Calculations on rhombohedral Sc6InN7 in R-3m (+1.5% uniaxial strain along [11-20]) with DFT (PBE) yield a V/N of 11.9 Å³/atom.
With rev-vdW-DF2, we obtain for hexagonal Ga2SeS in P-6m2 (-2.4% biaxial strain in the (0001) plane) a hole eff. mass (directional harmonic avg.) of 0.353 mₑ, a strain energy per atom of 11.12 meV/atom and a ⟨σ∥⟩ (tension positive) of -3.175 GPa.
Calculations on orthorhombic MgSiSb2 in Pna21 with DFT (PBEsol) yield a V/N of 30.1 Å³/atom.
With DFT (r2SCAN), we obtain for cubic Ta3Sn in Pm-3m (remark: doubtful) a Fermi-surface average of vF of 3.065 10⁵ m/s.
Calculations on rock-salt LaP in Fm-3m with DFT (PBEsol) yield a formation energy from the elements of -1.57 eV atom⁻¹. In the lab, it shows a formation enthalpy of -72.2 kcal/mol (NaCl type).
Calculations on rhombohedral YAlO3 in R-3c with DFT (PBEsol) (remark: without LO-TO splitting) yield an ω_max(Γ) of 763 1/cm.
Calculations on Al5As2Sb3 in I-4m2 with DFT (PBEsol) yield a unit-cell edge length a of 4.229 Å, a c of 29.81 Å, a crystal density of 4.050 g cm⁻³, an average nearest-neighbor distance of 2.562 Å, a shortest Sb–neighbor distance in the first coordination shell of 2.640 Å and a distance from Sb to its farthest first-shell neighbor of 2.641 Å.
With EAM (force field), we obtain for beta-NiAl (-1.6% biaxial strain in the (111) plane) a strain energy per atom of 6.865 meV/atom and a ⟨σ∥⟩ (tension positive) of -6.220 GPa.
With DFT (PBE), we obtain for tetragonal Ni8In2Se in P4/mmm a V/N of 13.5 Å³/atom.
Calculations on monoclinic WMoS2Se2 in Pm (+3% uniaxial strain along [100]) with PBE+D3(BJ) yield a distance from W to its farthest first-shell neighbor of 2.548 Å and an avg. transverse strain εT of -0.633 %.
Calculations on orthorhombic SnGe in Imm2 (+1% biaxial strain in the (010) plane) with DFT (r2SCAN) yield a distance from Ge to its farthest first-shell neighbor of 2.669 Å and a relative change in the (010) interplanar spacing of -0.656 %.
With MACE-MPA-0 (machine-learned potential), we obtain for cubic ScCo3C in Pm-3m a vL (polycrystal) of 6.219 km/s, an isotropic aggregate VS of 3.270 km/s and a Debye temperature from elastic constants of 491.1 K.
Calculations on α-NaCoO2 with DFT (PBEsol) yield a computed band gap Eg of 0.83 eV.
Calculations on trigonal LiAu2 in P-3m1 with rSCAN yield a density of states N(E) averaged over approximately EF ± 0.2 eV of 0.240 states/eV per atom and a Fermi-surface average of vF of 12.66 10⁵ m/s.
With PET-MAD-S 1.6 (machine-learned potential), we obtain for hexagonal KSr2AsBr2 in P-6m2 a bulk elastic modulus of 26 GPa.
With DFT (PBE), we obtain for cubic ZnCd in Fd-3m a lowest zone-center optical phonon frequency (negative if imaginary) of 102.6 1/cm.